Calculated properties

H2 adsorbed on Ru(10-15) precovered with p-cymene at 1.2 molecules per nm², 1.69 nm² cell, cymene: p-cymene by rev-vdW-DF2 (remark: an adsorbed state may be short-lived; it may split as it lands) → net Bader charge of the adsorbate -0.12 e, work function change upon adsorption, ΔΦ -0.21 eV, top harmonic vibrational frequency of the adsorbed species 2118 1/cm
α-cristobalite SiO2(101) with 4.9 single silanols per nm², band of the antisymmetric C-H stretch of CH3 bonded to O (6 modes per cell) at the reacting site after the step O-H* + Si(nPr)(OMe)3 → O-Si(OMe)3* + C3H8, 1.6 nm² cell by r2SCAN+rVV10 (remark: such values missed their lab check in r2SCAN+rVV10; the product may have lower forms) → lowest harmonic normal-mode frequency within the band 3078 1/cm, highest harmonic normal-mode frequency within the band 3149 1/cm
cubic rhodium aluminide in Pm-3m, cubic, He bound to the Rh vacancy by r²SCAN (remark: not checked against measurements) → log10 of the vacancy concentration per host atom required to trap 50% of the He at 100 °C -53.2, log10 of the vacancy concentration per host atom required to trap 50% of the He at 400 °C -29.1, log10 of the vacancy concentration per host atom required to trap 50% of the He at 800 °C -18.0
uncovered (111) face of copper, N atom (bonded to 2 C and Ti; N-C 1.45 Å, N-Ti 1.94 Å) of intact adsorbed Ti(NMe2)4, surface coverage 0.67 nm⁻² by r2SCAN on r2SCAN+rVV10 geometries → initial-state Bader charge of N (no core hole) -1.23 e
monoclinic hafnium dioxide in P21/c, monoclinic, Sc–N complex (Sc_Hf–N_O), charge +1, spin 1/2, on the O site with 3 Hf at a mean 2.08 Å, about C1 symmetry, nucleus: Sc with 6 O at 2.05 to 2.26 Å and 1 N at 2.13 Å, part of the defect, 2.13 Å from the atom with the most spin by HSE (remark: transition-metal guests' couplings missed their lab check) → isotropic ⁴⁵Sc hyperfine coupling constant A_iso -5.85 MHz, ⁴⁵Sc dipolar hyperfine coupling constant T (A_∥ = a_iso + 2T) 1.48 MHz
surface step Al(CH3)2(C5H5)* → Al(CH3)(C5H5)* + CH3* on IrAl(110), Al/Ir-terminated by harmonic transition-state theory on r2SCAN+rVV10//rev-vdW-DF2 (remark: the same calculation in rev-vdW-DF2 missed its lab check on barriers; an adsorbate's ring lies on the surface, and has nearly left its metal; close to its periodic image, so may depend on the cell's size) → log10 k_fwd (s⁻¹) at 200 °C 10.7, log10 k_fwd (s⁻¹) at 300 °C 11.1, log10 k_fwd (s⁻¹) at 400 °C 11.4, log10 of the reverse rate coefficient in s⁻¹ per surface site at 300 °C, for unit coverages of the reacting species 7.7
β-Si3N4(0001) covered with NH2 (6.0 nm⁻²) and NH (6.0 nm⁻²), band of the scissor of NH2 bonded to Hf and Si (mixed with the scissor of NH2 bonded to Hf; 3 modes per cell) at the reacting site before the step N-HfCl(NH2)2* + NH3 → N-Hf(NH2)3* + HCl (earlier: HfCl4 binds at N-H and loses Cl as HCl, then NH3 replaces the grafted group's Cl with NH2, releasing HCl (twice)), cell area 1.5 nm² by GGA-PBEsol (remark: not checked against measurements) → IR band intensity per simulation cell (electric field along the surface normal) 27 km/mol
missing oxygen atom with 2 added fluorine atoms near the GaN(1-100)/SiO2 interface, at a depth of 0.7 Å in amorphous SiO2 from interface 1 by r²SCAN (remark: one site in one model; shallow levels aren't counted) → preferred charge state in the p-type limit (Fermi level at the GaN VBM) 1 e, stable charge state at the CBM of GaN 0.00 e
H2PO4⁻ attack on a WO2(OH)-OWO2OH cluster representing WO3 with W–O bond rupture in aqueous medium, 3 additional explicit H₂O, etchant at 1 mol L⁻¹, path starting with binding of the new group at the metal center by PBE0-D3(BJ)/SMD//B3LYP-D4 (remark: this method missed its lab check; the metal has fewer neighbors than in many solids, so may react far more easily than its film; the metal may hold too few waters; ωB97M-V's barriers on metals are below measured ones; forms with a further bridge, which can be much lower, were left out) → ΔG‡(25 °C, largest rise from reactants or any earlier minimum) 52.4 kJ mol⁻¹, log10 of the per-bond transition state theory rate in s⁻¹ at 25 °C in 1 M etchant 3.6
clean Ta-terminated θ-TaN(0001), ordered monolayer of the phosphonic acid C4H11O3P (R-PO(OH)2 → RPO3H* + ½ H2, R = butyl), molecules packed at 3.84 per nm², 2 to a cell by rev-vdW-DF2 (remark: this kind of calculation missed its lab check; a head's P has sunk onto the metal, so it's no plain phosphonate; a proton has passed between the heads, so the equation gives their average form) → ML thickness (top atom of uncoated substrate to top atom of film, leaving out H) 6.1 Å
the reaction PtI2* → PtI* + I* on Pt(111) by RPBE//rev-vdW-DF2 → activation energy from the adsorbed reactant 0.34 eV
SiH3SiHSiH3 on the Co/Si-terminated (100) surface of CoSi at an initial PF3 coverage of 4.3 nm⁻², surface cell area 1.17 nm² by rev-vdW-DF2 (remark: an adsorbate has partly split) → d(Si_ads–Co_surf), shortest 2.20 Å, minimum Si(ads)-Si(surf) bond distance 2.54 Å, d(H_ads–Si_surf), shortest 1.67 Å, longest silicon-hydrogen bond length in the adsorbate 1.75 Å, max. Si-Si bond length (adsorbate) 2.91 Å